the elementary step WF6* → WF5* + F* on tetragonal WSi2(112) (Si termination) with N(CH3)2 pre-adsorbed at 3.2 per nm² (supercell area of 1.24 nm²) was studied in rev-vdW-DF2, where its W-F bond length in the transition state (breaking bond) equals 2.79 angstrom, its rigid-slab imaginary frequency at the first-order saddle point, given as a positive number equals 69 cm-1, its net adsorbate charge at the transition state from Bader analysis equals -1.67 e and its change in forward activation energy on including zero-point energy equals 0.01 eV.